Simulation summary

interstitial oxygen near the interface between amorphous HfO$_2$ and the underlying amorphous InGaZn$_4$O$_7$, depth of 1.0 Å in amorphous InGaZn$_4$O$_7$ from interface 2, 2 O neighbor(s) in charge state +2, 2 Hf and 1 Zn neighbor(s) in charge state -2 by TASK (remark: one site in one model; shallow levels aren't counted; includes a wider rearrangement of the stack; the defect moves or rebonds away from this site; its depth differs with its charge) -> most stable defect charge state with the Fermi energy at the amorphous InGaZn$_4$O$_7$ valence-band edge 2 e, stable charge state with the Fermi level at the conduction band minimum of a-InGaZn$_4$O$_7$ -2 e
interstitial carbon near the interface between amorphous Al$_2$O$_3$ and the underlying amorphous InGaZn$_4$O$_7$, 1.8 Å from interface 1 on the a-InGaZn$_4$O$_7$ side, q = +4: 3 O neighbours, q = 0: 1 O + 2 Zn neighbours by TASK (remark: one site in one model; shallow levels aren't counted; its depth differs with its charge) -> most stable defect charge state with the Fermi energy at the amorphous InGaZn$_4$O$_7$ valence-band edge 4 e, stable charge state with the Fermi level at the conduction band minimum of a-InGaZn$_4$O$_7$ 2 e